First-principles data

r²SCAN run on GaAlAs2 (space group P-4m2) with 12.5% of the Ga atoms replaced by Si (1.4×10²¹ cm⁻³), ordered alloy, periodic dopants in charge state q = 0, undoped lattice parameters from r2SCAN, w/o SOC (remark: not checked against measurements) finished: rms electron–defect scattering matrix element of the dopant multiplied by supercell volume Ω, for q = 1.11 Å⁻¹ at 0.00 eV from the conduction band edge = 72 eV Å³
TASK on r2SCAN geometries run on Fd-3m diamond containing 2.8×10²¹ cm⁻³ of substitutional Sb (1.56% of all C sites), non-SOC calculation, ordered array of neutral impurities, host at its undoped r2SCAN lattice constants (remark: not checked against measurements) finished: rms electron–defect scattering matrix element of the dopant multiplied by supercell volume Ω, for q = 0.88 Å⁻¹ at 0.00 eV from the conduction band edge = 44 eV Å³
HSE06 on r2SCAN geometries run on S-doped InSb (F-43m, 9.0×10²⁰ cm⁻³, 6.25% of Sb sites substituted), periodic impurity array (q = 0), undoped r2SCAN+rVV10 latt. params., w/o SOC (remark: not checked against measurements) finished: rms electron–defect scattering matrix element of the dopant multiplied by supercell volume Ω, for q = 0.96 Å⁻¹ at 0.72 eV from the conduction band edge = 110 eV Å³
LAK on r2SCAN geometries run on cubic ZnS (F-43m) with a 1.56% Cl fraction on the S sublattice (4.0×10²⁰ cm⁻³), non-SOC calculation, ordered array of neutral impurities, host at its undoped r2SCAN lattice constants (remark: not checked against measurements) finished: rms electron–defect scattering matrix element of the dopant multiplied by supercell volume Ω, for q = 0.51 Å⁻¹ at 0.81 eV from the conduction band edge = 140 eV Å³
r²SCAN run on GaN (P63mc) with Cl on 1.39% of the N sites (6.1×10²⁰ cm⁻³), periodic array of neutral dopants, at the undoped r2SCAN lattice, no spin-orbit coupling (remark: not checked against measurements) finished: rms electron–defect scattering matrix element of the dopant multiplied by supercell volume Ω, for q = 0.40 Å⁻¹ at 0.65 eV from the conduction band edge = 140 eV Å³